Calculated properties

Li2TaNbO6 (space group R-3) was studied in DFT (PBEsol) (remark: doubtful: it includes the strain energy of another functional's geometry), where its E_f equals -2.66 eV per atom.